Computed values

A Zr substitutional on Al in normal spinel Al2MgO4 was studied in DD-RSH-CAM (remark: this method missed its lab check), where its most positive thermodynamically stable charge state equals 1 e and its minimum stable charge q_min equals -2 e.
Within LAK ΔSCF on r2SCAN geometries, an O atom (neighbours In at 2.02 Å (which has 5 O), In at 2.05 Å (5 O), In at 2.19 Å (6 O); 2.14 Å from the defect) at an O vacancy (charge +2; the missing O was bonded to 4 In; nearest metals In at 2.3 Å, In at 2.3 Å, In at 2.5 Å, In at 2.7 Å and Ga at 3.8 Å) in In-Ga-O in the amorphous phase (In:Ga at. ratio 2:1) (remark: not checked against measurements; a learned potential made the glass; without the cell's charged background, about 0.2 eV higher per unit of positive charge) is found to have an EB(O 1s) − ⟨EB(O 1s, defect-free film)⟩ of -0.37 eV.
Within r2SCAN on HSE06 geometries, Ir at an interstitial site in 4H-SiC (No. 186) (4H polytype, charge +2, spin 1/2, about Cs symmetry, nucleus: Ir with 6 C at 2.17 to 2.36 Å and 5 Si at 2.18 to 2.63 Å, part of the defect and with the most spin) (remark: transition-metal guests' couplings missed their lab check; this charge is never the stable one; sensitive to the k-mesh; the orbital term is left out, and may be large; the isotropic part lacks core polarization; in a test radical the isotropic part was over 25% off the all-electron value) is found to have an anisotropic ¹⁹³Ir hyperfine constant b (A∥ = a + 2b) of 13.0 MHz.
Within r2SCAN ΔSCF on HSE06 geometries, an O atom (bonded to 2 Si at 1.67 to 1.68 Å with an angle of 139°; 1.7 Å from the defect's centre; at the interface) at a Si dangling bond (backed by two Si and one O) (charge 0; spin moment 1 μB; 0.7 Å into the Si from the interface) in a stack of HfSiO4 on Si(001) (remark: atoms' shifts narrowly missed their lab check; one small model of the interface; the mean of any spin-split line) is found to have an O 1s core-level shift (CLS) referenced to the same atom in the defect-free cell of -0.08 eV.
Within DFT-HSE06, substitutional C on an O site with added H near the amorphous SiO2/amorphous InGaZnO4 interface (in the amorphous InGaZnO4, 1.7 Å away from interface 1) (remark: one site in one model; the passivant doesn't stay bonded at the defect; its depth differs with its charge; this method missed its lab check) is found to have a C-13 isotropic hyperfine constant (A_iso) on the maximum-spin atom, charge state 0 of 128.1 MHz.
the aqueous cleavage of the Si-N bond of Si(OSiH3)2(NH2)-NHSiH3 (a cluster model of silicon oxynitride) by H2PO4⁻ (3 further explicit waters, etchant at 1 mol/L, associative path) was studied in LC-ωPBE-D3(BJ)/SMD//B3LYP-D4 (remark: this method missed its lab check), where its complexation free energy at 25 °C (reactant complex minus separated reactants) equals 13.4 kJ mol⁻¹, its Gibbs free energy at 25 °C of adduct intermediate Int1 referenced to the infinitely separated reactants equals -23.4 kJ mol⁻¹, its Gibbs free energy change from the isolated reactants to the second transition state (hydrogen transfer) at 25 °C equals 9.5 kJ mol⁻¹, its ΔG of the second intermediate vs. separated reactants (adduct, 25 °C) equals -1.4 kJ mol⁻¹, its relative Gibbs energy of TS3 (Si-N scission, 25 °C, separated reactants = 0) equals 24.4 kJ mol⁻¹ and its free energy of the product complex with respect to the isolated reactants at 25 °C equals -56.9 kJ mol⁻¹.
An O atom (neighbours Ga at 1.87 Å (which has 4 O), Ga at 1.89 Å (4 O), In at 2.17 Å (4 O); 6.4 Å from the defect) at an O vacancy holding one H (charge 0; as H on metal; the missing O was bonded to 1 In and 2 Ga; nearest metals Ga at 1.9 Å, In at 2.2 Å, Ga at 2.3 Å, Ga at 3.1 Å and Ga at 3.5 Å) in In-Ga-O in the amorphous phase (In:Ga at. ratio 1:5) was studied in DFT-r2SCAN (remark: not checked against measurements; a learned potential made the glass; this form is never the stable one in HSE06), where its oxygen-17 isotropic hyperfine coupling (HFC) equals -65.9 MHz, its principal ¹⁷O HFCC (smallest in magnitude) equals -56.4 MHz, its principal ¹⁷O hyperfine coupling constant of intermediate magnitude equals -56.7 MHz and its ¹⁷O hyperfine tensor eigenvalue of greatest magnitude equals -84.5 MHz.
ferroelectric orthorhombic HfO2 (space group Pca21) with 3.12% of the anion sites occupied by S (zero stress, Hf32O62S2 supercell, single domain, axis 1 ∥ long axis, axis 3 ∥ P (fluorite reference)) was studied in DFT-HSE06 (remark: not checked against measurements), where its piezoelectric strain constant d33 equals -2.4 pm/V, its piezoelectric strain constant d31 equals -3.1 pm/V, its piezoelectric strain constant d32 equals -1.8 pm/V, its piezoelectric strain constant d15 equals -3.0 pm/V, its piezoelectric strain constant d24 equals 6.7 pm/V and its substrate-clamped piezoelectric response d33,f along c equals -3.84 pm/V.
The reaction OH* + AcOH → OAc* + H2O (surface group's replacement) on α-cristobalite SiO2(101) surface with 4.9 single silanol groups/nm² (A_cell = 1.63 nm²) was studied in r2SCAN+rVV10, where its energy of the slab's highest occupied state with respect to vacuum prior to reaction equals -8.31 eV, its E_LUMO of the slab vs. vacuum (before the step) equals -1.59 eV and its out-of-plane dipole moment change per cell from the starting surface to the transition state (outward positive) equals 0.48 e Å.
Ge on La's site next to a vacancy of O in hexagonal La2O3 (P-3m1) (charge 0, spin 1/2, on the O site with 4 La at a mean 2.39 Å, about Cs symmetry, nucleus: La with 6 O at 2.32 to 2.84 Å, 3.91 Å from the atom with the most spin) was studied in r2SCAN on HSE06 geometries (remark: this charge is never the stable one), where its net spin within the atom's Voronoi cell equals 0.080 electrons.
Within RPBE//rev-vdW-DF2, the dissociation of adsorbed (CH3)2NNH2 into CH3N(CH2)NH2* and H* on Ru(0001) carrying 0.6 p-cymene per nm² (1.59 nm² cell, cymene: p-cymene) (remark: the clean surface's cell may differ in width) is found to have a ΔΔE_TS (covered − clean, each vs. gas phase) of 0.32 eV.
Within HSE06 on r2SCAN geometries, an In atom (with a share of the trapped electrons; neighbours O at 2.14, 2.19, 2.23 and 2.35 Å; nearest metal Zn at 2.53 Å; 2.51 Å from the defect) at interstitial H (charge -1; as a hydroxyl; nearest metals Zn at 2.3 Å, Zn at 2.4 Å, Zn at 2.5 Å, In at 2.5 Å and Zn at 2.8 Å) in amorphous indium gallium zinc oxide with an atomic ratio of In:Ga:Zn = 5:1:6 (remark: such values missed their lab check, which had only other elements; a learned potential made the glass; it may ionize in a larger cell; metals trap two of the electrons, and in HSE06 such forms are almost never as stable as charge +1) is found to have a ¹¹⁵In NQCC (C_Q) of -395 MHz and a quadrupole asymmetry parameter η of 0.72.
The band of the bend of OH bonded to Si (mixed with the Si-O stretch of OH bonded to Si; motion of the slab's own bonds; 2 modes per cell) at the reacting site after the step O-H* + SiMe3(NMe2) → O-SiMe3* + HNMe2 on Si0.5Ge0.5(100), dimers OH-terminated on Si and H-terminated on Ge, alternating sides along the row (1.2 nm² per periodic cell) was studied in r2SCAN+rVV10 (remark: not checked against measurements; one random arrangement of the alloy; the product may have lower forms), where its out-of-plane IR intensity per cell equals 8.6 km/mol.
Be on C's site next to a vacancy of C in C (Fd-3m) (charge -3, spin 1/2, about Cs symmetry, nucleus: C with 4 C at 1.54 to 1.55 Å, 2.47 Å from the atom with the most spin, mean of 4 alike) was studied in r2SCAN on HSE06 geometries, where its net spin within the atom's Voronoi cell equals 0.020 electrons.
Within ωB97X-D3(BJ), the product complex for the gas-phase protonolysis reaction Ru(OH)2F3 + H2O → Ru(OH)3F2 + HF (S = 1/2) is found to have a hydrogen–fluorine distance for the bond that the reaction forms of 0.97 Å and a H-F MBO (bond formed on reaction) of 0.84.
An O atom (neighbours Ga at 1.85 Å (which has 4 O), Zn at 1.89 Å (4 O), In at 2.17 Å (6 O)) in amorphous indium gallium zinc oxide with an atomic ratio of In:Ga:Zn = 3:2:1 (pristine structure from quench run 6, 1 eV line broadening, absolute energy scale set by the measured peak of ZnO) was studied in LAK with a full core hole on r2SCAN geometries (remark: not checked against measurements; a learned potential made the glass), where its peak absorption cross section at the oxygen K edge (1st peak out of 2) equals 1.22 Mb and its X-ray absorption cross-section σ at the 2nd of 2 O K-edge peaks equals 0.52 Mb.
A Cl atom (bonded to 3 Rh of the surface) of the adsorbed product of the step WCl5 → WCl4* + Cl* on adsorbate-free Rh (111) facet (adsorption density 1.01 nm⁻²) was studied in RPBE ΔSCF on r2SCAN+rVV10 geometries (remark: its lab check passed, but had no case like this; the product may have lower forms), where its Cl 2p3/2 binding energy (referenced to the Fermi level, calibrated to one measured line) equals 198.61 eV.
Within HSE06 ΔSCF on r2SCAN geometries, a complex of a Be substitutional on B and a C substitutional on B in cubic BN (charge 0, atom: N with 1 C at 1.46 Å, 2 B at 1.56 to 1.57 Å and 1 Be at 1.68 Å, 1.5 Å from the defect) (remark: such values missed their lab check) is found to have a N 1s binding energy shift with respect to the pristine bulk of 0.28 eV.
Within r2SCAN+rVV10 on rev-vdW-DF2 geometries, an ordered monolayer of the sulfonic acid C4H10O3S (R-SO3H → RSO3* + ½ H2, R = butyl) on Al(111) (clean surface) (3.63 × 10¹⁴ molecules/cm², 1 per cell) (remark: not checked against measurements) is found to have a work function of the surface without the monolayer of 4.17 eV.
Within ωB97M-V//ωB97X-D3(BJ), the gas-phase protolysis WOF4 + CH3SH → WO(CH3S)F3 + HF (remark: this method missed its lab check on activation energies; the saddle lies below the separated products) is found to have an enthalpy of activation at 298 K (singlet pathway, from separated reactants) of 39.6 kJ mol⁻¹.
a-In-Mg-O (In:Mg = 5:1) containing an H_i defect (independent structural model 3 with 145 atoms) was studied in DFT-r2SCAN (remark: a learned potential made the glass; not checked against measurements; the RPA puts such levels lower in energy; the trap may ionise in a larger cell), where its CTL (+1/-1) depth from the CBM, most stable site at each charge equals -1.16 eV.
Within r2SCAN+rVV10, the band of the In-O stretch of OH bonded to Ga and In (mixed with the skeletal bend at OH bonded to Ga and In; skeletal bend at Mo bonded to Cl and four O; one mode per cell) at the reacting site before the step O-MoO2Cl* + H2O → O-MoO2(OH)* + HCl (earlier: MoO2Cl2 binds at O-H and loses Cl as HCl) on amorphous InGaZnO4 surface model (OH coverage = 6.9 nm⁻²) (1.2 nm² per periodic cell) (remark: not checked against measurements; one small patch, and a learned potential made the glass; less sure, as it couples to atoms that were held) is found to have an out-of-plane IR intensity per cell of 2.2 km/mol.
The band of the C-H stretch of CH3 bonded to N (the higher in wavenumber of 2 such; 4 modes per cell) at the reacting site after the step Hf(NMe2)4 → Hf(NMe2)3* + NMe2* on bare (111)-oriented Ir (1.0 nm² per periodic cell) was studied in DFT-PBEsol (remark: such values missed their lab check in r2SCAN+rVV10; the product may have lower forms), where its mean harmonic wavenumber weighted by IR intensity equals 2910 cm⁻¹.
Interstitial O in HfZrO4 (Pc) (net spin 1 μB at charge +1 and 0 μB at charge 0) was studied in DD-r2SCAN (remark: one charge is never the lowest (negative U); the carrier changes its orbital on the way; the host also self-traps holes; such barriers missed their lab check, and real ones can be far lower), where its nonradiative hole capture barrier in the Marcus approximation, charge state 0 before capture equals 0.00 eV.
An O atom (bonded to 2 Ga and 1 Zn at 1.84 to 1.93 Å) in amorphous Ga-Zn oxide (Ga:Zn = 2:1) (defect-free, quenched sample 4) was studied in DFT-r2SCAN (remark: such values missed their lab check; a learned potential made the glass), where its nuclear quadrupole coupling constant C_Q of ¹⁷O equals 5.55 MHz and its quadrupole asymmetry parameter η equals 0.07.
the F-43m GaAs host with tin incorporated at 3.12% of the arsenic lattice positions (6.9×10²⁰ cm⁻³) (periodic charge-neutral doping, pristine r2SCAN lattice constants, SOC not included) was studied in LAK on r2SCAN geometries (remark: not checked against measurements), where its energy shift upon doping of the lowest component of the split valence band maximum equals -0.518 eV, its VBM spectral weight (lowest split component) equals 20 %, its energy shift upon doping of the second-lowest component of the split valence band maximum equals 0.250 eV and its SW of the 2nd-lowest VBM sublevel equals 78 %.
Within r2SCAN with half a core hole, an O atom (neighbours Ga at 1.88 Å (which has 4 O), Ga at 2.09 Å (5 O), In at 2.15 Å (5 O)) in amorphous indium gallium zinc oxide with an atomic ratio of In:Ga:Zn = 3:1:1 (pristine structure from quench run 6, 1 eV line broadening, absolute energy scale set by the measured peak of ZnO) (remark: not checked against measurements; a learned potential made the glass) is found to have a peak absorption cross section at the oxygen K edge (1st peak out of 3) of 1.13 Mb, a X-ray absorption cross-section σ at the 2nd of 3 O K-edge peaks of 1.08 Mb and a σ_peak (O K-edge XAS, peak 3 of 3) of 0.47 Mb.
A complex of a Nb substitutional on Zr and H at an interstitial site in monoclinic ZrO2 (No. 14) (charge -1, spin 1/2, about C1 symmetry, nucleus: Nb with 1 H at 1.77 Å and 7 O at 2.08 to 2.34 Å, part of the defect and with the most spin) was studied in r2SCAN on HSE06 geometries (remark: transition-metal guests' couplings missed their lab check; the orbital term is left out, and may be large; in a test radical the isotropic part was over 25% off the all-electron value), where its dipolar ⁹³Nb hyperfine coupling T (A∥ = A_iso + 2T) equals -85.9 MHz.
Interstitial Pt in zinc-blende ZnS (F-43m) (in the lowest form on its migration path) was studied in DFT-r2SCAN (remark: not checked against measurements), where its lowest eigenvalue of the elastic dipole tensor in charge state 0 (positive for lattice expansion) equals 9.3 eV, its intermediate eigenvalue of the elastic dipole tensor in charge state 0 (positive for lattice expansion) equals 9.5 eV and its largest principal value of the elastic dipole tensor in charge state 0 (positive for lattice expansion) equals 15.1 eV.
Within ωB97X-D3(BJ), Ir(CH3O)2F4 + CH3OH → Ir(CH3O)3F3 + HF (gas-phase protonolysis) is found to have a reacting Ir-F bond length in reactant 1 of 1.87 Å, a first-reactant Mayer bond order for the Ir–F bond that undergoes reaction of 0.83, a Hirshfeld atomic charge on iridium in reactant 1 of 0.71 e, a length of the reacting H–O bond in the second reactant of 0.96 Å and a Mayer bond order of the reacting H-O bond in the second reactant of 0.98.
Interstitial P in zinc-blende InP (F-43m) (charge 0, Cs symmetry) was studied in PBEsol at r2SCAN's lattice, where its d(P–P) at the defect (64-site cell, 1 k-point) equals 2.171 Å.
Within HSE06-D3(BJ)//r2SCAN+rVV10, the ligand transfer F* + SiCl2(CH3)2 → Cl* + SiFCl(CH3)2, which hands Cl to a top Sc atom (originally bonded to 6 F) on hexacoordinate site on the (100) face of ScF3 (1.62 nm² slab cell) (remark: not checked against measurements) is found to have an energy of the most stable bound state found, relative to the separated reactants of -1.57 eV.